Computed values

Hf6NO (R-3), neutral Hf vacancy, 32-atom cell, from the pure elements by MACE-MPA-0 (machine-learned potential) -> E<sub>form</sub> 2.84 eV
NbRhPtZn (I-4m2), neutral Zn-on-Pt antisite, 32-atom cell, from the pure elements by PET-OMat-S (machine-learned potential) -> E<sub>form</sub> 1.48 eV
Ga<sub>2</sub>B<sub>3</sub>N<sub>5</sub> (Cm, no. 8), neutral N vacancy (site 5 of 5), 30-atom cell, chemical potentials of the pure elements by PBEsol -> E<sub>form</sub> 4.75 eV
K<sub>2</sub>NaTlI<sub>4</sub> (P2/m, no. 10), neutral I vacancy (next to 3 K, 2 Na and 1 Tl), 32-atom cell, chemical potentials of the pure elements by HSE06 (remark: doubtful: it includes the strain energy of another functional's geometry) -> E<sub>form</sub> 3.46 eV
La<sub>3</sub>ScZn<sub>4</sub> (P4/mmm, no. 123), neutral Zn vacancy (5-fold site), 32-atom cell, chemical potentials of the pure elements by optB88-vdW (remark: doubtful: it includes the strain energy of another functional's geometry) -> E<sub>form</sub> 1.51 eV
PtNi<sub>3</sub>Si<sub>5</sub> (P3m1, no. 156), neutral Ni vacancy (next to 4 Si), 36-atom cell, chemical potentials of the pure elements by HSE06 (remark: doubtful: it includes the strain energy of another functional's geometry) -> E<sub>form</sub> 0.54 eV
SrIn4Ga3 (P4/mmm), neutral In-on-Ga antisite (8-fold site), 32-atom cell, from the pure elements by r²SCAN -> E<sub>form</sub> 0.18 eV
Ga<sub>4</sub>AlBP<sub>6</sub> (P3m1, no. 156), neutral Ga vacancy (site 4 of 4), 48-atom cell, chemical potentials of the pure elements by r²SCAN (remark: doubtful) -> E<sub>form</sub> 4.42 eV
ceria (CeO2) (Fm-3m), neutral Ce vacancy, 48-atom cell, O-rich by MACE-MPA-0+D3(BJ) (machine-learned potential) -> E<sub>form</sub> 4.75 eV
Ba<sub>3</sub>Sc<sub>2</sub>NbO<sub>9</sub> (P-3m1, no. 164), neutral Ba vacancy (site 2 of 2), 30-atom cell, chemical potentials of the pure elements by BEEF-vdW (remark: doubtful: it includes the strain energy of another functional's geometry) -> E<sub>form</sub> 8.92 eV
NbMo<sub>11</sub>Al<sub>4</sub> (I-42m, no. 121), neutral Nb on the Mo site (site 3 of 3), 32-atom cell, chemical potentials of the pure elements by PBEsol -> E<sub>form</sub> -0.09 eV
Zn<sub>6</sub>S<sub>2</sub>SeTe<sub>3</sub> (Cm, no. 8), neutral O interstitial, 36-atom cell, chemical potentials of the pure elements by MACE-MPA-0 (machine-learned potential) -> E<sub>form</sub> -0.69 eV